First-principles data

Formula  System  Functional  Remark  C_Q(²H) [MHz]  EFG tensor asymmetry
InGaZnO4 (amorphous, quench rate = 270 K/ps)  H atom (of a hydroxyl; nearest O at 0.971 and 2.07 Å; its O has Zn at 2.08 Å (which has 4 O), In at 2.22 Å (6 O), In at 2.25 Å (6 O)) at interstitial H (charge +1; as a hydroxyl; nearest metals In at 2.7 Å, Zn at 2.8 Å, In at 2.8 Å, In at 3.1 Å and In at 3.1 Å)  LAK on r2SCAN geometries  such values missed their lab check, which had only other elements; a learned potential made the glass; includes a lasting rearrangement of the glass  0.279  0.01